At the r2SCAN with HSE06 band edges level, MoN on a β-Ga2O3(-201) substrate (remark: this method failed its lab check) shows an electron injection barrier of 0.11 eV and a hole injection barrier of 4.08 eV.

At the r2SCAN with HSE06 band edges level, TaSi2 on an InGaP2(001) substrate (remark: this method failed a lab check: a barrier's change between two contacts on one III–V crystal; this method failed a lab check: a barrier's change between two nitrides or other such compounds on Si or Ge) shows an electron injection barrier of 0.86 eV and a hole injection barrier of 0.88 eV.

At the r2SCAN with HSE06 band edges level, Sr on an AlGaAs2(001) substrate (remark: this method failed a lab check: a barrier's change between two contacts on one III–V crystal; this method failed a lab check: a barrier's change between two nitrides or other such compounds on Si or Ge) shows an electron injection barrier of 0.64 eV and a hole injection barrier of 1.09 eV.

At the r2SCAN+rVV10 with HSE06 band edges level, a Sc2C(0001) (P-3m1) contact on Pb2ZrTiO6(100) (I4mm) [perovskite (110)] (remark: this method failed a lab check: a barrier's change between two metals on one substrate) shows an electron injection barrier of 0.32 eV and a hole injection barrier of 2.79 eV.

According to r2SCAN with HSE06 band edges, Au3In on InGaAs2(110) (remark: this method failed its lab check) has an electron injection barrier of 0.16 eV.

At the r2SCAN+rVV10 with HSE06 band edges level, a Sb(0001) (R-3m) contact on TlInSe2(110) (I4/mcm) (remark: this method failed a lab check: a barrier's change between two metals on one substrate) shows an electron injection barrier of 0.45 eV.

According to r2SCAN+rVV10 with HSE06 band edges, the In(101)–BiOI monolayer interface (remark: this method failed a lab check: a barrier's change between two contacts, against spectra) has an electron injection barrier of -0.51 eV.

According to r2SCAN+rVV10 with HSE06 band edges, a Bi(01-12) (R-3m) contact on Ca2Ta2O7(100) (Fd-3m) (remark: this method failed a lab check: a barrier's change between two metals on one substrate) has an electron injection barrier of 0.97 eV and a hole injection barrier of 2.75 eV.